- a free-standing (101) film of 8 cation layers cut from polar orthorhombic (Pca21) ZrO2, polar axis c, 1×2 cell, with 1 × (F⁻ added on the positive face and O replaced by F on the negative face) per 74 Å² cell: PBEsol on r2SCAN+rVV10 geometries (remark: not checked against measurements; includes the effect of the field from its faces' net charge) surface excess energy per unit area, averaged over the top and bottom surfaces and referenced to the crystal and free HF and H<sub>2</sub>O at 0 K 1.275 J/m², energy with respect to the bulk monoclinic (P21/c) phase and isolated HF and H<sub>2</sub>O molecules at 0 K 421.0 meV per cation, total-energy change from the pristine slab per charge pair introduced at the surfaces, with HF as reactant and H<sub>2</sub>O as product (negative = exothermic) -4.714 eV